Calculated properties

compound	space group	functional	root-mean-square Fermi velocity [×10⁶ m/s]	ħω_ln [meV]	α²F(ω)/ω-weighted RMS phonon energy [meV]	electron-phonon coupling constant λ times mean square phonon energy [meV²]	median phonon energy weighted by α²F(ω)/ω [meV]	maximum phonon energy [meV]
orthorhombic Y2Ni2Sn	#71	r2SCAN	0.40	12	15	87	13	26
cubic TiTc	#221	r2SCAN	0.66	22	24	260	22	39